Simulation summary

crystal, space group, functional, remark, result
F3RbYb, Pm-3m, r²SCAN, -, volume 18.7 Å³ per atom
TiV, Pm-3m, PBE, -, net magnetic moment 0.00 μB per atom
CrK2O2, Immm, r²SCAN, -, net magnetic moment 0.00 μB per atom
CdF7HfRb, Cmcm, r²SCAN, -, volume 16.0 Å³ per atom
Mg3PtAu2Al3, P-62m, r²SCAN, -, volume 17.5 Å³ per atom
AuBaBrO2, Ama2, r2SCAN+rVV10, -, density 6.85 g/cm³; energy above competing phases 273 meV/atom; cohesive energy 4.02 eV/atom
Cu3HfLiS4, P-43m, HSE06, -, theoretical least direct gap 3.26 eV
AgKO2Rb2, Ibam, r²SCAN, -, volume 22.6 Å³ per atom
BaNiS2SeTi, Cmcm, r²SCAN, -, largest atomic moment 0.35 μB; magnetisation 0.01 T; size of the spin polarisation at Fermi level 56 %
KBaTa2S6, P-3m1, r²SCAN, -, formation energy -1.55 eV per atom
AgNbSe2, P63mc, r²SCAN, -, formation energy -0.66 eV per atom
Tl2PuBr6, P-31m, r2SCAN+rVV10, the magnetic order is undecided, net magnetic moment 0.00 μB per atom